Computed values

[detailed balance with unit sticking on rev-vdW-DF2] MoO2I/Mo5Si3(110) (Si-terminated) (remark: this method missed its lab check on binding energies): log10(k_d/s⁻¹) for desorption at 200 °C = -28.3, log10(k_d/s⁻¹) for desorption at 300 °C = -20.0, log10(k_d/s⁻¹) for desorption at 400 °C = -14.1
[detailed balance with unit sticking on r²SCAN+rVV10//rev-vdW-DF2] AlHCl2 on Al-terminated θ-CuAl2(001) (remark: the same calculation in rev-vdW-DF2 missed its lab check on binding energies): log10(k_d/s⁻¹) for desorption at 200 °C = -2.7, log10(k_d/s⁻¹) for desorption at 300 °C = 0.6, log10(k_d/s⁻¹) for desorption at 400 °C = 3.0
[detailed balance with unit sticking on r²SCAN+rVV10//rev-vdW-DF2] C6H6 adsorbed on Ir(111) (remark: the same calculation in rev-vdW-DF2 missed its lab check on binding energies): log10(k_d/s⁻¹) for desorption at 200 °C = -10.8, log10(k_d/s⁻¹) for desorption at 300 °C = -5.8, log10(k_d/s⁻¹) for desorption at 400 °C = -2.3
[detailed balance with unit sticking on r²SCAN+rVV10//rev-vdW-DF2] 1,3-CHD/Mo(110), chd: 1,3-cyclohexadiene (remark: the same calculation in rev-vdW-DF2 missed its lab check on binding energies): log10(k_d/s⁻¹) for desorption at 200 °C = -14.8, log10(k_d/s⁻¹) for desorption at 300 °C = -9.1, log10(k_d/s⁻¹) for desorption at 400 °C = -5.1
[detailed balance with unit sticking on rev-vdW-DF2] SiI2 adsorbed on Si-terminated NbSi2(10-12) (remark: this method missed its lab check on binding energies; the surface itself rearranges; some starts fell apart, so it may be short-lived): log10(k_d/s⁻¹) for desorption at 200 °C = -7.7, log10(k_d/s⁻¹) for desorption at 300 °C = -3.4, log10(k_d/s⁻¹) for desorption at 400 °C = -0.4
[detailed balance with unit sticking on r²SCAN+rVV10//rev-vdW-DF2] N2O/Rh(111) (remark: the same calculation in rev-vdW-DF2 missed its lab check on binding energies; the slab's lower magnetic state isn't used): log10(k_d/s⁻¹) for desorption at 200 °C = 8.1, log10(k_d/s⁻¹) for desorption at 300 °C = 9.5, log10(k_d/s⁻¹) for desorption at 400 °C = 10.5
[detailed balance with unit sticking on optB88-vdW//rev-vdW-DF2] cyclo[CH2CH2CH2CH2CH2] ring adsorbed on Si-terminated IrSi(011) (b < a < c setting) (remark: the same calculation in rev-vdW-DF2 missed its lab check on binding energies): log10(k_d/s⁻¹) for desorption at 200 °C = 10.1, log10(k_d/s⁻¹) for desorption at 300 °C = 11.1, log10(k_d/s⁻¹) for desorption at 400 °C = 11.7
[detailed balance with unit sticking on r²SCAN+rVV10//rev-vdW-DF2] Al(C2H5)2(CH3) adsorbed on Al-terminated Al3Ta(110) (remark: the same calculation in rev-vdW-DF2 missed its lab check on binding energies): log10(k_d/s⁻¹) for desorption at 200 °C = 4.0, log10(k_d/s⁻¹) for desorption at 300 °C = 6.7, log10(k_d/s⁻¹) for desorption at 400 °C = 8.5
[detailed balance with unit sticking on rev-vdW-DF2] SiH3CH2CHCH2/PtSi(011), Si-terminated, axes b < a < c (remark: this method missed its lab check on binding energies): log10(k_d/s⁻¹) for desorption at 200 °C = 0.9, log10(k_d/s⁻¹) for desorption at 300 °C = 3.9, log10(k_d/s⁻¹) for desorption at 400 °C = 6.0
[detailed balance with unit sticking on r²SCAN+rVV10//rev-vdW-DF2] CH3CH(CH3)CH2CH(CH3)CH3/Ru(10-15) (remark: the same calculation in rev-vdW-DF2 missed its lab check on binding energies): log10(k_d/s⁻¹) for desorption at 200 °C = 1.6, log10(k_d/s⁻¹) for desorption at 300 °C = 4.3, log10(k_d/s⁻¹) for desorption at 400 °C = 6.1
[detailed balance with unit sticking on optB88-vdW//rev-vdW-DF2] cyclo[CH2CH2CH2CH2CH2CH2] ring on Si-terminated MoSi2(112) (tetragonal phase) (remark: the same calculation in rev-vdW-DF2 missed its lab check on binding energies): log10(k_d/s⁻¹) for desorption at 200 °C = 9.8, log10(k_d/s⁻¹) for desorption at 300 °C = 10.7, log10(k_d/s⁻¹) for desorption at 400 °C = 11.3
[detailed balance with unit sticking on optB88-vdW//rev-vdW-DF2] CH3NCH2 adsorbed on N/Ti-terminated TiN(100) (remark: the same calculation in rev-vdW-DF2 missed its lab check on binding energies): log10(k_d/s⁻¹) for desorption at 200 °C = 5.4, log10(k_d/s⁻¹) for desorption at 300 °C = 7.3, log10(k_d/s⁻¹) for desorption at 400 °C = 8.6
[detailed balance with unit sticking on optB88-vdW//rev-vdW-DF2] cyclo[C(CH2CH3)(SiCl3)CHCHCHCH] adsorbed on δ-phase Ni2Si(100) with Ni termination (axes b < a < c) (remark: the same calculation in rev-vdW-DF2 missed its lab check on binding energies): log10(k_d/s⁻¹) for desorption at 200 °C = -1.3, log10(k_d/s⁻¹) for desorption at 300 °C = 2.3, log10(k_d/s⁻¹) for desorption at 400 °C = 4.8
[detailed balance with unit sticking on rev-vdW-DF2] Ru(Me-amd)2(CO)2 adsorbed on Al-terminated RuAl(100), Me-amd: N,N'-dimethylacetamidinate (remark: this method missed its lab check on binding energies): log10(k_d/s⁻¹) for desorption at 200 °C = -0.9, log10(k_d/s⁻¹) for desorption at 300 °C = 3.2, log10(k_d/s⁻¹) for desorption at 400 °C = 6.0
[detailed balance with unit sticking on rev-vdW-DF2] Hdmap adsorbed on Ni/Si-terminated NiSi(111), Hdmap: 1-dimethylamino-2-propanol (remark: this method missed its lab check on binding energies): log10(k_d/s⁻¹) for desorption at 200 °C = 5.0, log10(k_d/s⁻¹) for desorption at 300 °C = 7.2, log10(k_d/s⁻¹) for desorption at 400 °C = 8.7
[detailed balance with unit sticking on rev-vdW-DF2] HF/TaSi2(10-12) (Si-terminated) (remark: this method missed its lab check on binding energies): log10(k_d/s⁻¹) for desorption at 200 °C = 11.7, log10(k_d/s⁻¹) for desorption at 300 °C = 12.0, log10(k_d/s⁻¹) for desorption at 400 °C = 12.1
[detailed balance with unit sticking on RPBE//rev-vdW-DF2] SiBr2I2 bound to the Si-terminated (210) face of TiSi (unit cell with b < c < a) (remark: the same calculation in rev-vdW-DF2 missed its lab check on binding energies; an adsorbate has partly split; some starts fell apart, so it may be short-lived): log10(k_d/s⁻¹) for desorption at 200 °C = 11.5, log10(k_d/s⁻¹) for desorption at 300 °C = 12.4, log10(k_d/s⁻¹) for desorption at 400 °C = 13.0
[detailed balance with unit sticking on optB88-vdW//rev-vdW-DF2] CH3CH2CH2CH3 adsorbed on Si-terminated tetragonal WSi2(112) (remark: the same calculation in rev-vdW-DF2 missed its lab check on binding energies): log10(k_d/s⁻¹) for desorption at 200 °C = 10.7, log10(k_d/s⁻¹) for desorption at 300 °C = 11.4, log10(k_d/s⁻¹) for desorption at 400 °C = 11.9
[detailed balance with unit sticking on rev-vdW-DF2] AlCl/Co(0001) (remark: this method missed its lab check on binding energies): log10(k_d/s⁻¹) for desorption at 200 °C = -12.2, log10(k_d/s⁻¹) for desorption at 300 °C = -7.4, log10(k_d/s⁻¹) for desorption at 400 °C = -4.1
[detailed balance with unit sticking on rev-vdW-DF2] HCHO on Al-terminated γ-TiAl(110) (remark: this method missed its lab check on binding energies): log10(k_d/s⁻¹) for desorption at 200 °C = -4.5, log10(k_d/s⁻¹) for desorption at 300 °C = -0.7, log10(k_d/s⁻¹) for desorption at 400 °C = 1.9
[detailed balance with unit sticking on r²SCAN+rVV10//rev-vdW-DF2] cyclo[CH2CH2CH2CHCH] adsorbed on Si/Ti-terminated C54-TiSi2(131) (axes a < b < c) (remark: the same calculation in rev-vdW-DF2 missed its lab check on binding energies): log10(k_d/s⁻¹) for desorption at 200 °C = 3.9, log10(k_d/s⁻¹) for desorption at 300 °C = 6.4, log10(k_d/s⁻¹) for desorption at 400 °C = 8.1
[detailed balance with unit sticking on RPBE//rev-vdW-DF2] Al(CH3CH(CH3)O)(N(CH3)2)2 adsorbed on Al-terminated Al3Ti(110) (remark: the same calculation in rev-vdW-DF2 missed its lab check on binding energies): log10(k_d/s⁻¹) for desorption at 200 °C = 10.8, log10(k_d/s⁻¹) for desorption at 300 °C = 12.7, log10(k_d/s⁻¹) for desorption at 400 °C = 13.9
[detailed balance with unit sticking on rev-vdW-DF2] SiH3Cl on the mixed cobalt/silicon-terminated CoSi (100) surface (remark: this method missed its lab check on binding energies): log10(k_d/s⁻¹) for desorption at 200 °C = 0.5, log10(k_d/s⁻¹) for desorption at 300 °C = 3.3, log10(k_d/s⁻¹) for desorption at 400 °C = 5.2
[detailed balance with unit sticking on optB88-vdW//rev-vdW-DF2] CH2CCH2 adsorbed on Pt(111) (remark: the same calculation in rev-vdW-DF2 missed its lab check on binding energies): log10(k_d/s⁻¹) for desorption at 200 °C = -5.5, log10(k_d/s⁻¹) for desorption at 300 °C = -1.4, log10(k_d/s⁻¹) for desorption at 400 °C = 1.4